a-In-Zn-O (cation ratio In:Zn = 2:1), O atom (neighbours In at 2.13 Å (which has 6 O), In at 2.17 Å (5 O), In at 2.18 Å (5 O), In at 2.24 Å (5 O)), quenched, defect-free, sample ID 2, 1 eV broadening applied, energy calibrant: measured ZnO peak
functional: r²SCAN with a full core hole
remark: not checked against measurements; a learned potential made the glass
X-ray absorption cross-section σ at O K-edge peak 1 of 2: 1.04 Mb
cross section at the 2nd of 2 maxima in the O K-edge NEXAFS: 0.79 Mb

ZnTe in F-43m, vacancy on Zn's site, charge -2, no free-carrier scattering, 1e20 defects/cm³
functional: HSE06 (partly with r²SCAN force constants) + T-matrix and Boltzmann transport
remark: the same calculation in r2SCAN missed its lab check on dopants that give free carriers; the defect's scattering is probably a little low; a lower structure may have been missed; this charge state may not be the stable one
lattice thermal conductivity κL at 200 K: 11.8 W m-1 K-1
lattice thermal conductivity κL at 400 K: 7.19 W m-1 K-1
lattice thermal conductivity κL at 600 K: 5.09 W m-1 K-1

MgZnSe2 in P-4m2, Si at an interstitial site (Si_i), chemically ordered alloy
functional: DD-RSH-CAM
remark: a lower state may be missing; a charge may not be stable; this method missed its lab check on levels
300 K emission peak width (FWHM) for capture of a VBM hole by the +1 charge state: 0.62 eV

TaC in Fm-3m, Fe on Ta's site
functional: optB86b-vdW on r²SCAN geometries
local magnetic moment on Fe: 2.60 μ_B

hydroxylated monoclinic HfO2(001), with 7.6 bridging OH per nm², surface O atom (bonded to 2 Hf; accepting an H bond from O; 0.9 Å below the adsorbate-free surface's top heavy atom) beside the adsorbed product of the step O-H* + O-HfCl3* → (O)2HfCl2* + HCl (earlier: HfCl4 binds at O-H and loses Cl as HCl), coverage 0.95 per nm²
functional: r²SCAN+rVV10
remark: the product may have lower forms
minimum O–Hf bond length: 1.95 angstrom
maximum O–Hf bond length: 2.04 angstrom
d(H···A) of the H-bond accepted from O: 1.67 angstrom

amorphous In-Ga oxide (In:Ga = 2:1), O atom (bonded to 3 In; 1.83 Å from the defect) at interstitial H (charge +1; as a hydroxyl; nearest metals In at 2.5 Å, In at 2.5 Å, In at 2.6 Å, In at 2.9 Å and Ga at 3.0 Å)
functional: r2SCAN
remark: such values missed their lab check; a learned potential made the glass
oxygen-17 quadrupolar coupling C_Q: 4.67 MHz
asymmetry ηQ of the quadrupole coupling tensor: 0.20

cubic Y2O3, yttrium–oxygen divacancy (V_Y–V_O), charge 0, spin 1/2, on the Y site with 6 O at a mean 2.28 Å, about C1 symmetry, nucleus: O with 4 Y at 2.28 to 2.32 Å, 2.81 Å from the atom with the most spin
functional: PBEsol on HSE06 geometries
remark: this charge is never the stable one
¹⁷O A_iso: -10.4 MHz
¹⁷O anisotropic hfi parameter (A∥ − a)/2: -15.9 MHz
¹⁷O quadrupolar coupling constant CQ: 1.21 MHz
site spin magnetisation (Voronoi-cell integration): 0.103 electrons

Ir at the coincidence interface of Cu(111) with N-terminated TiN(111), substituting for Cu 0.8 Å from the interface plane, one solute atom per 0.66 nm², matched at 4:3 surface cells, rotated by 30°, TiN strained by -2.4% and -2.4%
functional: r2SCAN
remark: not checked against measurements; an idealized interface, with no sites tried inside the TiN
E_seg relative to a substitutional site in bulk Cu (negative if bound): 0.72 eV

polar orthorhombic (Pca21) ZrO2 with Ho on 18.8% of the cation sites and compensating vacancies on 4.69% of the O sites, stress-free, one quasi-random Zr26Ho6O61 cell
functional: PBEsol
remark: not checked against measurements; the polar phase is strongly distorted; a more distorted form of the stress-free polar phase is lower
lattice parameter a: 5.227 angstrom
b-axis lattice constant: 5.115 angstrom
lattice constant c: 5.151 angstrom

cyclo[CH(O)CHCHCHCH]* + O* → cyclo[CCHCH(O)CHCH]* + OH* on Rh(100)
functional: harmonic transition-state theory on r²SCAN+rVV10//rev-vdW-DF2
remark: the same calculation in rev-vdW-DF2 missed its lab check on barriers
base-10 logarithm of the per-site forward rate constant in s⁻¹ at 200 °C and unit coverages: -2.3
base-10 logarithm of the per-site forward rate constant in s⁻¹ at 300 °C and unit coverages: 0.3
base-10 logarithm of the per-site forward rate constant in s⁻¹ at 400 °C and unit coverages: 2.1
common logarithm of the rate constant of the back reaction in s⁻¹ per site, at 300 °C and unit coverages: 3.8

indium on the hafnium site near the interface of a-HfO2 on a-InGaZn4O7, 6.0 Å deep in the a-HfO2 layer measured from interface 2, bonded to 6 O
functional: TASK
remark: one site in one model; shallow levels aren't counted
stable defect charge at EF − EV = 0, with EV that of a-InGaZn4O7: 1 e
stable charge state with the Fermi level at the conduction band minimum of a-InGaZn4O7: -1 e

TiSi2 in Cmcm, Cd on Ti's site
functional: optB86b-vdW on r²SCAN geometries
remark: not checked against measurements
Cd impurity formation energy, referenced to bulk Cd and bulk Ti: 5.09 eV